Relaxed structures from a DFT study of interstitial O near the interface of amorphous SiO2 on amorphous InGaZnO4 (model 2)

They can include metastable forms and reference structures, such as a clean host or a free molecule. Learned potentials proposed many of the starting structures, and made any amorphous part.

A periodic cell (Ga20In20O151Si35Zn20, charge +1, net moment 1 μB), relaxed in r2SCAN:
246
Lattice="11 0 0 0 11 0 0 0 26.7144" pbc="T T T"
O 6.913 1.337 0.082
In 8.315 5.63 0.077
O 3.546 9.074 0.107
In 10.961 9.195 0.051
Zn 8.883 1.069 0.251
Zn 10.564 3.317 0.537
O 7.217 3.855 0.537
O 6.773 6.903 0.754
Zn 5.73 0.13 0.863
O 6.694 9.471 0.888
O 10.02 7.491 1.003
Ga 2.507 10.518 1.104
O 9.603 10.48 1.076
Zn 2.796 7.642 1.27
Zn 0.347 6.01 1.371
O 9.394 2.346 1.747
Zn 2.276 2.594 1.655
O 3.958 6.226 1.717
O 1.417 9.126 1.74
O 4.159 0.032 1.818
O 0.855 4.091 1.851
O 1.549 0.865 2.078
O 9.041 5.324 2.094
O 9.783 7.984 2.373
In 8.177 9.476 2.435
Zn 10.496 0.79 2.46
In 5.758 6.575 2.583
In 7.927 3.536 2.772
O 1.356 6.712 2.941
O 3.3 3.325 3.055
In 2.9 5.336 3.328
O 6.584 2.046 3.437
Ga 8.948 6.569 3.474
O 7.368 7.686 3.471
Ga 4.533 10.213 3.489
O 8.891 0.015 3.626
O 6.516 4.92 3.56
Ga 1.426 8.487 3.592
O 3.396 8.763 3.661
O 6.372 10.215 3.716
In 0.173 3.655 3.812
Zn 4.779 2.476 3.946
Zn 1.924 0.785 4.172
O 0.215 1.66 4.23
O 9.286 3.997 4.442
O 3.845 0.633 4.457
Ga 7.27 0.739 4.548
O 4.429 6.323 4.461
O 0.809 9.996 4.561
O 9.804 6.991 4.97
Zn 10.106 0.149 5.147
O 1.566 4.667 5.133
Zn 6.847 8.615 5.203
Ga 5.78 5.143 5.28
Ga 3.647 7.778 5.441
O 1.718 7.785 5.508
O 4.58 3.659 5.599
O 8.659 1.324 5.776
O 4.977 9.074 5.893
O 8.234 9.602 6.133
O 6.18 0.972 6.233
Ga 2.794 3.623 6.163
O 6.569 6.731 6.179
O 2.425 1.798 6.337
In 0.22 6.321 6.251
In 9.095 3.293 6.438
O 7.092 4.227 6.364
Ga 1.062 9.458 6.429
In 4.241 0.142 6.5
O 10.996 10.991 6.883
O 3.861 6.788 7.046
Zn 6.145 2.74 7.227
O 2.657 9.901 7.238
O 9.554 5.256 7.306
Ga 7.745 5.809 7.3
Zn 7.86 0.372 7.361
Ga 0.924 1.474 7.429
O 10.922 3.003 7.469
Zn 5.495 7.754 7.496
O 10.875 8.354 7.499
Ga 9.039 8.822 7.564
O 2.835 4.13 7.919
O 7.973 2.278 8.149
O 1.062 6.089 8.245
Ga 2.958 5.976 8.385
O 8.189 7.402 8.351
O 4.412 0.644 8.575
Zn 0.021 4.474 8.771
O 8.375 10.112 8.799
Zn 3.349 2.498 8.857
O 5.404 3.073 8.979
O 7.179 5.233 9.047
O 5.406 8.795 9.022
O 1.689 1.413 9.107
In 3.512 9.732 9.159
Ga 0.649 7.839 9.265
O 2.561 7.777 9.578
Ga 8.577 2.695 9.841
O 4.178 5.786 9.803
Ga 8.707 6.153 9.797
Ga 5.653 4.665 9.919
O 9.951 1.5 10.126
O 0.484 9.588 10.07
Zn 9.803 10.561 10.067
O 9.456 4.363 10.211
O 10.314 7.058 10.242
In 7.011 8.917 10.305
In 5.271 1.318 10.437
Ga 0.674 1.986 10.51
O 3.723 2.688 10.813
O 1.03 3.817 10.79
O 7.325 2.125 11.101
Ga 3.698 7.101 11.136
O 3.497 10.618 11.051
O 7.875 7.103 11.166
O 6.085 10.604 11.314
O 8.706 9.722 11.542
Ga 2.724 3.935 11.634
O 5.906 4.734 11.746
O 5.317 7.873 11.844
In 1.577 10.129 11.751
Zn 10.558 4.667 11.935
O 0.904 1.114 12.092
O 2.978 5.695 12.222
In 9.661 7.935 12.243
O 2.729 8.284 12.299
In 7.597 0.363 12.484
Zn 6.933 3.386 12.668
O 10.796 6.301 12.849
In 6.697 6.406 12.767
In 4.408 9.651 12.756
Zn 1.47 7.064 13.185
O 0.317 9.062 13.302
O 2.607 3.409 13.395
O 6.179 1.847 13.488
O 8.098 4.73 13.513
O 10.357 3.46 13.607
O 9 0.739 13.839
O 8.177 7.569 13.824
O 2.446 10.516 13.796
In 0.966 2.097 13.893
In 3.473 5.073 14.249
O 5.646 10.483 14.173
O 5.287 6.219 14.395
Si 1.149 9.862 14.485
Si 9.187 4.098 14.57
Si 5.625 0.997 14.762
O 0.179 0.079 14.996
O 2.188 6.505 15.072
Si 9.535 10.993 15.137
O 4.161 1.521 15.229
Si 8.185 8.108 15.349
O 8.973 9.504 15.31
O 8.31 3.033 15.426
O 4.046 8.243 15.595
O 1.662 2.498 15.727
O 9.868 5.024 15.736
Si 5.315 7.237 15.694
O 6.62 8.144 15.791
O 1.457 8.922 15.753
Si 2.543 7.771 16.044
O 6.609 1.159 16.052
Si 3.186 2.419 16.134
O 3.908 3.986 16.14
O 9.2 0.791 16.492
Si 8 1.866 16.494
O 8.9 7.251 16.498
O 5.107 6.226 16.944
Si 9.423 5.843 17.066
Si 4.672 4.748 17.419
O 2.581 7.514 17.623
O 3.197 1.963 17.669
O 5.941 3.899 17.856
O 8.256 5.083 17.891
O 7.999 2.434 18.004
O 10.59 6.161 18.142
O 0.785 0.777 18.389
Si 7.426 3.848 18.508
O 3.655 4.83 18.645
Si 2.047 1.772 18.781
Si 2.603 7.916 19.19
O 9.908 9.761 19.228
O 1.414 3.177 19.264
Si 10.884 0.048 19.537
O 3.013 9.454 19.453
Si 10.883 6.541 19.697
O 1.155 7.528 19.769
O 2.919 1.083 19.964
O 3.672 7.04 20.009
O 7.402 3.888 20.119
Si 3.818 5.448 20.144
O 9.937 1.129 20.313
O 9.715 7.414 20.423
O 0.145 5.147 20.501
Si 2.579 10.606 20.516
Si 9.32 8.978 20.569
O 0.981 10.519 20.622
Si 1.277 3.993 20.654
O 5.275 5.233 20.735
O 7.726 9.02 20.92
O 2.675 4.734 21.029
Si 6.522 4.448 21.358
Si 9.384 0.584 21.744
O 7.761 0.515 21.832
O 0.988 2.89 21.804
O 9.828 9.977 21.806
O 3.214 10.488 21.971
O 5.915 3.23 22.23
O 7.373 5.473 22.247
Si 7.254 9.983 22.166
O 5.665 9.794 22.254
O 10.004 1.522 22.903
Si 4.451 10.562 22.977
Si 0.431 2.248 23.162
O 5.004 1.029 23.353
O 9.629 4.989 23.447
O 8.843 7.409 23.388
Si 8.272 5.891 23.517
Si 5.365 2.575 23.576
O 7.844 9.734 23.671
O 1.343 1.171 23.99
O 3.96 3.224 24.136
O 0.429 3.421 24.273
O 0.985 5.947 24.319
O 3.937 9.879 24.341
Si 8.873 8.693 24.375
Si 10.794 4.867 24.525
O 6.48 2.827 24.739
O 3.23 7.322 24.803
O 10.316 9.216 24.825
O 7.533 5.658 24.908
Si 4.03 8.633 25.346
Si 2.157 6.267 25.389
O 5.597 8.245 25.445
Si 1.156 1.208 25.608
Si 3.477 3.39 25.661
O 8.184 8.26 25.807
O 2.861 4.86 25.858
O 10.263 4.901 26.099
O 10.706 1.681 26.161
O 2.325 2.303 26.216
O 1.512 10.754 26.228
Si 6.357 2.832 26.359
Si 6.756 8.233 26.54
O 4.736 3.023 26.651
O 1.449 6.932 26.682

A periodic cell (Ga20In20O151Si35Zn20, charge +2), relaxed in r2SCAN:
246
Lattice="11 0 0 0 11 0 0 0 26.7144" pbc="T T T"
In 8.401 5.738 0.032
O 3.441 9.039 0.101
In 10.802 9.324 0.085
Zn 9.059 1.278 0.237
O 7.074 1.388 0.188
O 7.307 3.902 0.509
Zn 10.778 3.604 0.615
O 6.749 6.869 0.762
Zn 5.893 0.15 0.943
O 6.765 9.445 0.984
Ga 2.531 10.525 1.103
O 9.654 10.704 1.166
Zn 2.682 7.643 1.299
O 9.719 8.019 1.421
Zn 2.383 2.538 1.723
O 3.939 6.277 1.678
O 4.233 0.022 1.775
O 1.436 9.176 1.814
O 9.604 2.522 1.857
O 1.089 4.079 2.017
O 9.099 5.412 2.075
O 1.638 0.854 2.208
Zn 10.655 6.707 2.406
In 8.386 9.298 2.41
Zn 10.553 0.822 2.538
In 7.892 3.473 2.599
In 5.715 6.663 2.585
O 3.591 3.356 2.908
O 1.474 6.869 2.933
In 2.812 5.249 3.161
O 6.622 2.046 3.419
O 7.43 7.652 3.506
Ga 4.586 10.274 3.46
O 6.751 5.083 3.631
O 8.964 10.914 3.628
Ga 1.61 8.625 3.659
O 3.526 8.782 3.703
In 0.039 3.648 3.757
Ga 8.485 6.012 3.843
O 6.403 10.221 3.766
Zn 4.814 2.423 4.014
Zn 1.929 0.869 4.325
O 0.154 1.674 4.273
O 9.142 4.111 4.406
O 4.426 6.265 4.397
O 10.05 6.785 4.446
O 3.888 0.638 4.498
Ga 7.324 0.727 4.522
O 0.884 10.05 4.644
O 1.538 4.667 5.048
Zn 10.066 0.068 5.226
Zn 6.88 8.68 5.171
Ga 5.721 5.161 5.324
Ga 3.713 7.724 5.439
O 1.784 7.81 5.538
O 4.562 3.658 5.6
O 8.662 1.357 5.731
O 5.026 9.03 5.956
Ga 2.752 3.658 6.117
In 0.228 6.355 6.142
O 6.62 6.752 6.136
O 8.362 9.578 6.074
O 6.208 0.978 6.241
O 2.332 1.837 6.232
In 9.049 3.31 6.433
O 7.04 4.248 6.39
In 4.327 0.071 6.521
Ga 1.098 9.491 6.486
O 10.995 0.008 6.942
O 3.958 6.686 7.014
O 9.533 5.348 7.112
Zn 6.137 2.734 7.255
Ga 7.722 5.826 7.325
O 2.695 9.92 7.268
Zn 7.873 0.44 7.375
Ga 0.891 1.537 7.409
O 10.886 3.066 7.445
Zn 5.534 7.753 7.511
O 10.872 8.349 7.454
Ga 9.046 8.855 7.595
O 2.791 4.13 7.886
O 7.996 2.333 8.146
O 1.059 6.112 8.182
Ga 2.958 5.983 8.363
O 8.188 7.425 8.363
O 4.431 0.659 8.581
Zn 0.07 4.502 8.761
O 8.369 10.15 8.784
Zn 3.368 2.533 8.853
O 5.372 3.101 8.984
O 5.41 8.793 9.036
O 1.7 1.476 9.064
O 7.178 5.258 9.059
Ga 0.658 7.845 9.243
In 3.524 9.746 9.191
O 2.567 7.771 9.537
Ga 8.591 2.718 9.838
O 4.153 5.778 9.804
Ga 8.704 6.183 9.823
Ga 5.646 4.681 9.927
O 0.496 9.605 10.039
O 9.973 1.528 10.104
Zn 9.81 10.588 10.059
O 9.478 4.399 10.163
O 10.317 7.089 10.232
In 6.998 8.937 10.337
In 5.265 1.342 10.463
Ga 0.699 2.005 10.499
O 3.695 2.685 10.822
O 1.039 3.843 10.77
O 7.332 2.15 11.093
Ga 3.697 7.1 11.139
O 3.49 10.635 11.067
O 7.873 7.124 11.185
O 6.081 10.625 11.324
O 8.709 9.748 11.53
Ga 2.727 3.96 11.642
O 5.899 4.752 11.746
In 1.562 10.133 11.754
Zn 10.561 4.664 11.921
O 5.31 7.888 11.851
O 0.908 1.125 12.076
O 2.983 5.711 12.242
In 9.647 7.968 12.263
O 2.714 8.294 12.269
In 7.591 0.387 12.497
Zn 6.926 3.402 12.672
O 10.814 6.324 12.789
In 6.685 6.418 12.79
In 4.391 9.66 12.782
Zn 1.48 7.082 13.21
O 0.317 9.055 13.313
O 2.586 3.425 13.395
O 6.161 1.861 13.475
O 8.1 4.754 13.484
O 10.352 3.49 13.585
O 9.027 0.777 13.811
O 8.175 7.582 13.83
O 2.441 10.506 13.793
In 0.945 2.106 13.883
O 5.647 10.5 14.178
In 3.453 5.071 14.286
O 5.272 6.218 14.41
Si 1.145 9.865 14.499
Si 9.18 4.123 14.555
Si 5.613 1.018 14.765
O 0.172 0.086 14.988
Si 9.525 0.026 15.125
O 2.173 6.527 15.083
O 4.143 1.531 15.221
O 8.922 9.553 15.278
O 8.298 3.056 15.396
Si 8.181 8.133 15.357
O 4.04 8.244 15.62
O 1.638 2.509 15.712
O 9.856 5.058 15.709
Si 5.302 7.227 15.721
O 6.62 8.117 15.812
O 1.455 8.936 15.771
O 6.602 1.199 16.047
Si 3.157 2.407 16.141
Si 2.536 7.782 16.08
O 3.876 3.975 16.164
O 9.194 0.828 16.475
Si 7.995 1.906 16.489
O 8.957 7.308 16.487
Si 9.414 5.872 17.05
O 5.068 6.214 16.96
Si 4.646 4.734 17.445
O 3.141 1.911 17.66
O 2.563 7.523 17.656
O 8.196 5.139 17.822
O 5.922 3.89 17.864
O 8.017 2.49 17.989
O 10.569 6.126 18.149
O 0.728 0.723 18.384
Si 7.417 3.896 18.494
O 3.637 4.795 18.675
Si 1.988 1.722 18.774
Si 2.568 7.882 19.241
O 9.853 9.697 19.23
O 1.364 3.134 19.251
O 2.982 9.41 19.545
Si 10.821 10.993 19.531
Si 10.846 6.495 19.712
O 1.11 7.49 19.791
O 2.861 1.044 19.958
O 7.423 3.976 20.101
O 3.625 6.985 20.051
Si 3.784 5.394 20.186
O 9.86 1.067 20.297
O 9.657 7.353 20.426
O 0.111 5.096 20.502
Si 9.247 8.914 20.566
O 0.909 10.485 20.633
Si 2.508 10.59 20.559
Si 1.234 3.932 20.654
O 5.234 5.186 20.8
O 7.644 8.961 20.886
O 2.636 4.659 21.045
Si 6.559 4.493 21.374
Si 9.309 0.515 21.727
O 7.685 0.463 21.791
O 0.934 2.814 21.79
O 9.738 9.908 21.813
O 3.09 10.561 22.044
O 5.523 9.801 22.11
Si 7.121 9.944 22.095
O 7.394 5.567 22.227
O 6.054 3.233 22.261
O 9.952 1.426 22.89
Si 4.396 10.577 22.961
Si 0.362 2.176 23.146
O 5.039 1.014 23.337
O 9.708 5.141 23.355
O 8.89 7.519 23.416
Si 8.324 5.988 23.483
Si 5.466 2.543 23.572
O 7.587 9.684 23.641
O 1.309 1.171 24.03
O 4.083 3.224 24.154
O 0.259 3.35 24.233
O 1.179 5.72 24.22
O 3.935 9.875 24.341
Si 8.746 8.821 24.373
Si 10.814 4.861 24.462
O 6.59 2.742 24.747
O 3.314 7.278 24.799
O 7.596 5.671 24.87
O 10.012 9.654 24.887
Si 2.293 6.146 25.284
Si 4.014 8.643 25.36
O 5.584 8.32 25.532
Si 1.187 1.28 25.647
Si 3.604 3.355 25.682
O 0.737 7.705 25.845
O 8.159 8.223 25.81
O 3.031 4.841 25.907
O 10.281 4.959 26.02
O 2.426 2.306 26.22
O 10.821 1.875 26.29
O 1.468 10.83 26.306
Si 6.465 2.823 26.356
O 1.462 6.729 26.644
Si 6.757 8.236 26.598
O 4.856 2.976 26.669

A periodic cell (Ga20In20O151Si35Zn20, charge +2), relaxed in r2SCAN:
246
Lattice="11 0 0 0 11 0 0 0 26.7144" pbc="T T T"
In 8.278 5.661 0.013
O 6.989 1.391 0.147
O 3.489 9.082 0.14
Zn 8.997 1.29 0.22
In 10.864 9.296 0.18
O 7.196 3.888 0.544
Zn 10.762 3.565 0.648
O 0.722 5.993 0.568
O 6.678 6.855 0.744
Zn 5.87 0.125 0.941
O 6.762 9.437 0.93
Ga 2.532 10.571 1.124
O 9.623 10.71 1.103
Zn 2.813 7.732 1.438
O 9.765 8.053 1.468
O 3.939 6.252 1.666
O 4.221 0.068 1.797
Zn 2.402 2.529 1.751
O 9.531 2.492 1.805
O 1.441 9.19 1.806
O 9.033 5.399 2.043
O 1.055 3.998 2.086
O 1.613 0.862 2.208
Zn 10.697 6.621 2.304
In 8.379 9.319 2.386
Zn 10.504 0.842 2.516
In 7.871 3.468 2.614
In 5.716 6.641 2.596
O 3.613 3.375 2.904
O 1.507 6.889 2.985
In 2.804 5.247 3.175
O 6.602 2.038 3.424
O 7.433 7.657 3.485
Ga 4.567 10.28 3.473
O 3.503 8.774 3.637
O 8.925 10.913 3.626
O 6.743 5.086 3.652
Ga 1.57 8.628 3.691
O 6.382 10.212 3.747
Ga 8.496 6.022 3.812
In 0.044 3.655 3.859
Zn 4.805 2.421 4.034
Zn 1.902 0.871 4.323
O 0.129 1.669 4.282
O 9.119 4.101 4.404
O 4.416 6.27 4.393
O 10.087 6.737 4.405
O 3.859 0.639 4.503
Ga 7.32 0.714 4.513
O 0.87 10.058 4.651
O 1.548 4.678 5.077
Zn 10.06 0.103 5.21
Zn 6.863 8.68 5.154
Ga 5.711 5.167 5.335
Ga 3.691 7.715 5.434
O 4.55 3.663 5.609
O 1.776 7.828 5.558
O 8.642 1.37 5.733
O 4.986 9.033 5.921
Ga 2.751 3.657 6.146
O 6.606 6.763 6.136
O 8.311 9.582 6.092
O 6.187 0.974 6.234
O 2.32 1.84 6.245
In 0.207 6.37 6.15
In 9.02 3.317 6.448
O 7.018 4.254 6.407
In 4.303 0.079 6.525
Ga 1.074 9.509 6.504
O 10.969 0.012 6.951
O 3.949 6.674 7.004
O 9.511 5.359 7.105
Zn 6.124 2.724 7.257
Ga 7.705 5.836 7.33
O 2.676 9.928 7.277
Zn 7.863 0.429 7.36
Ga 0.87 1.537 7.414
O 10.874 3.075 7.436
O 10.848 8.347 7.448
Zn 5.514 7.764 7.494
Ga 9.022 8.858 7.596
O 2.776 4.132 7.912
O 7.981 2.32 8.149
O 1.048 6.114 8.179
Ga 2.951 5.991 8.366
O 8.171 7.429 8.375
O 4.419 0.661 8.582
Zn 0.086 4.491 8.772
O 8.355 10.152 8.791
Zn 3.356 2.522 8.861
O 5.364 3.098 8.986
O 5.401 8.799 9.02
O 1.683 1.472 9.066
O 7.179 5.249 9.062
Ga 0.648 7.84 9.238
In 3.515 9.746 9.19
O 2.56 7.764 9.527
Ga 8.584 2.714 9.836
O 4.163 5.786 9.794
Ga 8.703 6.175 9.821
Ga 5.643 4.678 9.925
O 0.492 9.601 10.026
O 9.963 1.521 10.105
Zn 9.803 10.582 10.055
O 9.476 4.391 10.163
O 10.313 7.083 10.231
In 6.995 8.929 10.32
In 5.269 1.343 10.455
Ga 0.687 1.997 10.503
O 3.688 2.67 10.826
O 1.03 3.836 10.767
O 7.329 2.145 11.094
Ga 3.697 7.094 11.13
O 3.48 10.63 11.064
O 7.87 7.118 11.182
O 6.076 10.618 11.308
O 8.704 9.738 11.525
Ga 2.718 3.945 11.637
O 5.893 4.743 11.746
In 1.554 10.126 11.744
O 5.307 7.883 11.84
Zn 10.55 4.657 11.922
O 0.899 1.116 12.079
O 2.979 5.7 12.226
In 9.642 7.959 12.259
O 2.707 8.283 12.257
In 7.586 0.373 12.486
Zn 6.924 3.394 12.67
O 10.801 6.313 12.795
In 6.684 6.411 12.78
In 4.386 9.652 12.769
Zn 1.474 7.064 13.183
O 0.31 9.053 13.296
O 2.572 3.418 13.391
O 6.159 1.85 13.467
O 8.095 4.746 13.487
O 10.346 3.48 13.589
O 9.017 0.757 13.808
O 8.17 7.572 13.828
O 2.441 10.492 13.786
In 0.938 2.098 13.885
O 5.649 10.485 14.16
In 3.458 5.061 14.264
O 5.269 6.214 14.395
Si 1.14 9.854 14.485
Si 9.174 4.114 14.557
Si 5.612 1.001 14.751
O 0.172 0.076 14.979
Si 9.525 0.008 15.118
O 2.17 6.51 15.056
O 4.141 1.512 15.206
O 8.935 9.53 15.282
O 8.291 3.042 15.393
Si 8.174 8.12 15.353
O 4.031 8.235 15.6
O 1.639 2.487 15.715
O 9.847 5.043 15.719
Si 5.298 7.225 15.703
O 6.609 8.123 15.799
O 1.442 8.917 15.753
O 6.599 1.174 16.034
Si 2.527 7.765 16.049
Si 3.162 2.393 16.126
O 3.882 3.962 16.138
O 9.195 0.812 16.467
Si 7.991 1.882 16.475
O 8.925 7.286 16.493
O 5.077 6.205 16.94
Si 9.399 5.857 17.058
Si 4.644 4.727 17.418
O 3.167 1.901 17.648
O 2.551 7.491 17.622
O 8.193 5.111 17.835
O 5.91 3.875 17.856
O 8.002 2.458 17.978
O 10.549 6.131 18.16
O 0.752 0.727 18.411
Si 7.406 3.861 18.483
O 3.616 4.805 18.634
Si 2.024 1.722 18.772
O 1.403 3.143 19.229
Si 2.574 7.882 19.195
O 9.89 9.713 19.282
O 2.983 9.42 19.459
Si 10.863 0.005 19.576
Si 10.857 6.497 19.716
O 1.129 7.484 19.775
O 2.906 1.048 19.956
O 3.645 7.005 20.01
O 7.409 3.907 20.092
Si 3.786 5.412 20.136
O 9.909 1.081 20.354
O 0.126 5.091 20.498
O 9.701 7.366 20.467
Si 2.569 10.576 20.524
Si 1.262 3.937 20.63
Si 9.312 8.931 20.628
O 5.244 5.188 20.716
O 0.972 10.494 20.659
O 2.65 4.69 21.024
O 7.721 8.975 21
Si 6.527 4.463 21.331
Si 9.386 0.54 21.797
O 0.997 2.794 21.751
O 7.765 0.471 21.922
O 9.831 9.932 21.863
O 3.226 10.458 21.97
O 5.977 3.245 22.242
O 7.357 5.539 22.179
Si 7.257 9.938 22.248
O 5.668 9.757 22.348
O 10.029 1.484 22.942
Si 4.443 10.57 22.995
Si 0.462 2.216 23.145
O 4.992 1.048 23.317
O 9.607 4.95 23.347
O 8.902 7.375 23.42
Si 8.261 5.875 23.467
Si 5.393 2.579 23.564
O 7.847 9.676 23.755
O 1.363 1.176 24.033
O 4 3.253 24.131
O 0.506 3.459 24.177
O 0.892 5.972 24.394
Si 8.886 8.634 24.433
O 3.903 9.942 24.386
Si 10.727 4.819 24.471
O 6.506 2.778 24.744
O 7.489 5.61 24.837
O 3.169 7.395 24.811
O 10.305 9.18 24.935
Si 2.174 6.248 25.309
Si 4.003 8.691 25.377
O 5.566 8.299 25.483
Si 1.173 1.282 25.647
Si 3.511 3.41 25.654
O 2.902 4.902 25.816
O 8.171 8.115 25.836
O 10.058 4.735 25.965
O 10.774 1.871 26.206
O 2.37 2.344 26.236
O 1.469 10.832 26.312
Si 6.368 2.833 26.355
O 4.762 3.054 26.646
Si 6.736 8.211 26.569
O 1.467 7.014 26.678

A periodic cell (Ga20In20O151Si35Zn20, charge +2), relaxed in r2SCAN:
246
Lattice="11 0 0 0 11 0 0 0 26.7144" pbc="T T T"
In 8.295 5.594 0.048
In 10.968 9.223 0.042
O 6.908 1.323 0.085
O 3.558 9.075 0.118
Zn 8.881 1.07 0.244
Zn 10.576 3.311 0.529
O 7.212 3.834 0.546
Zn 5.714 0.092 0.81
O 6.779 6.881 0.753
O 6.693 9.448 0.89
O 10.041 7.533 1.048
Ga 2.516 10.521 1.106
O 9.6 10.484 1.086
Zn 2.784 7.642 1.262
Zn 0.328 5.996 1.366
Zn 2.294 2.596 1.644
O 9.403 2.346 1.748
O 3.953 6.233 1.716
O 1.42 9.135 1.744
O 4.17 0.039 1.815
O 0.866 4.09 1.849
O 1.56 0.869 2.089
O 9.062 5.332 2.069
O 9.786 7.993 2.395
In 8.166 9.488 2.437
Zn 10.504 0.79 2.452
In 5.756 6.58 2.574
In 7.934 3.535 2.757
O 1.349 6.717 2.935
O 3.297 3.324 3.067
In 2.894 5.338 3.318
O 6.594 2.061 3.456
Ga 8.93 6.543 3.476
O 7.374 7.692 3.466
Ga 4.539 10.218 3.48
O 8.897 0.01 3.64
O 6.558 4.95 3.562
Ga 1.427 8.491 3.59
O 3.399 8.769 3.667
O 6.379 10.211 3.732
In 0.177 3.655 3.803
Zn 4.781 2.474 3.943
Zn 1.934 0.799 4.172
O 0.217 1.662 4.231
O 9.291 4.019 4.432
O 3.855 0.633 4.458
O 4.433 6.319 4.458
Ga 7.278 0.747 4.555
O 0.809 10 4.568
O 9.816 6.995 4.952
Zn 10.12 0.157 5.145
O 1.567 4.675 5.131
Zn 6.847 8.621 5.202
Ga 5.792 5.148 5.272
Ga 3.65 7.778 5.434
O 1.72 7.787 5.507
O 4.595 3.662 5.604
O 8.675 1.324 5.781
O 4.981 9.072 5.895
O 8.235 9.6 6.149
O 6.191 0.972 6.237
Ga 2.802 3.631 6.152
In 0.228 6.318 6.247
O 6.58 6.744 6.176
O 2.431 1.807 6.324
In 9.096 3.301 6.427
O 7.099 4.237 6.365
Ga 1.068 9.459 6.431
In 4.251 0.142 6.499
O 0.005 0 6.882
O 3.862 6.789 7.042
Zn 6.146 2.745 7.216
O 2.664 9.905 7.237
O 9.558 5.265 7.294
Ga 7.749 5.816 7.303
Zn 7.887 0.382 7.362
Ga 0.93 1.49 7.415
O 10.919 3.012 7.462
Zn 5.494 7.757 7.494
O 10.881 8.358 7.502
Ga 9.048 8.823 7.581
O 2.827 4.134 7.912
O 7.96 2.28 8.15
O 1.061 6.092 8.247
Ga 2.955 5.982 8.384
O 8.199 7.403 8.366
O 4.414 0.651 8.578
Zn 3.366 2.508 8.85
Zn 0.025 4.475 8.772
O 8.378 10.122 8.8
O 5.379 3.087 8.959
O 7.175 5.235 9.044
O 5.408 8.803 9.015
O 1.704 1.434 9.092
In 3.513 9.734 9.16
Ga 0.652 7.842 9.27
O 2.561 7.782 9.576
Ga 8.57 2.69 9.841
O 4.171 5.787 9.803
Ga 8.702 6.147 9.81
Ga 5.649 4.672 9.918
O 9.958 1.506 10.104
O 0.472 9.589 10.075
Zn 9.793 10.571 10.082
O 9.451 4.36 10.209
O 10.315 7.058 10.251
In 6.994 8.909 10.321
In 5.273 1.317 10.444
Ga 0.681 1.988 10.501
O 3.725 2.694 10.806
O 1.031 3.819 10.78
O 7.314 2.119 11.095
Ga 3.701 7.098 11.14
O 3.492 10.618 11.05
O 7.876 7.102 11.174
O 6.074 10.6 11.316
O 8.692 9.726 11.541
Ga 2.722 3.943 11.631
O 5.908 4.734 11.74
O 5.321 7.876 11.84
In 1.573 10.128 11.751
Zn 10.545 4.631 11.937
O 0.9 1.114 12.081
O 2.978 5.697 12.229
In 9.651 7.952 12.249
O 2.73 8.285 12.293
In 7.565 0.354 12.513
Zn 6.933 3.386 12.665
O 10.823 6.304 12.783
In 6.698 6.399 12.776
In 4.403 9.651 12.766
Zn 1.484 7.071 13.201
O 0.322 9.041 13.304
O 2.608 3.401 13.385
O 6.161 1.861 13.487
O 8.11 4.726 13.495
O 10.365 3.467 13.608
O 9.005 0.747 13.822
O 8.195 7.552 13.826
O 2.441 10.511 13.789
In 0.967 2.087 13.889
O 5.662 10.496 14.159
In 3.47 5.059 14.261
O 5.283 6.21 14.389
Si 1.147 9.857 14.486
Si 9.187 4.099 14.571
Si 5.618 1.007 14.767
O 0.175 0.078 14.979
Si 9.53 -0.001 15.126
O 2.181 6.509 15.064
O 4.149 1.51 15.234
Si 8.188 8.109 15.349
O 8.963 9.511 15.283
O 8.31 3.034 15.419
O 4.044 8.239 15.581
O 1.66 2.509 15.717
O 9.861 5.042 15.723
Si 5.312 7.23 15.69
O 6.618 8.137 15.771
O 1.458 8.922 15.754
O 6.608 1.168 16.049
Si 2.544 7.771 16.047
Si 3.179 2.414 16.142
O 3.905 3.978 16.142
O 9.198 0.793 16.481
Si 8 1.871 16.495
O 8.907 7.267 16.504
O 5.101 6.221 16.937
Si 9.42 5.851 17.067
Si 4.67 4.744 17.423
O 2.586 7.513 17.621
O 3.18 1.954 17.672
O 5.94 3.893 17.851
O 8.246 5.087 17.875
O 8.006 2.44 18
O 10.586 6.157 18.144
O 0.772 0.774 18.398
Si 7.425 3.851 18.505
O 3.651 4.827 18.645
Si 2.035 1.766 18.793
Si 2.601 7.914 19.193
O 9.896 9.76 19.238
O 1.407 3.175 19.269
Si 10.874 0.043 19.549
O 3.008 9.452 19.455
Si 10.879 6.539 19.7
O 1.151 7.525 19.763
O 2.91 1.079 19.973
O 3.67 7.037 20.009
O 7.403 3.89 20.113
Si 3.813 5.445 20.146
O 9.93 1.124 20.328
O 9.71 7.41 20.426
O 0.139 5.146 20.505
Si 2.572 10.6 20.523
Si 9.313 8.973 20.578
O 0.974 10.511 20.63
Si 1.272 3.993 20.658
O 5.271 5.226 20.734
O 7.72 9.012 20.933
O 2.67 4.733 21.031
Si 6.524 4.45 21.353
Si 9.38 0.576 21.76
O 0.981 2.893 21.811
O 9.822 9.968 21.82
O 7.758 0.508 21.857
O 3.205 10.478 21.98
O 5.926 3.234 22.236
O 7.379 5.482 22.23
Si 7.248 9.974 22.178
O 5.659 9.791 22.266
O 10.005 1.513 22.918
Si 4.445 10.563 22.98
Si 0.43 2.244 23.165
O 4.991 1.034 23.352
O 8.864 7.396 23.398
O 9.62 4.969 23.454
Si 8.271 5.885 23.506
Si 5.363 2.576 23.573
O 7.832 9.711 23.687
O 1.35 1.17 23.992
O 3.962 3.235 24.138
O 0.43 3.413 24.286
O 0.977 5.945 24.323
Si 8.877 8.683 24.378
O 3.942 9.884 24.356
Si 10.791 4.86 24.524
O 6.476 2.817 24.745
O 3.22 7.327 24.819
O 10.314 9.225 24.829
O 7.512 5.651 24.889
Si 2.147 6.266 25.393
O 5.6 8.234 25.448
Si 4.033 8.632 25.35
Si 1.161 1.21 25.605
Si 3.476 3.396 25.66
O 8.201 8.233 25.819
O 2.854 4.862 25.868
O 10.261 4.9 26.104
O 10.71 1.67 26.169
O 2.325 2.307 26.222
O 1.522 10.758 26.234
Si 6.347 2.815 26.361
Si 6.763 8.21 26.536
O 4.73 3.02 26.658
O 1.431 6.929 26.689
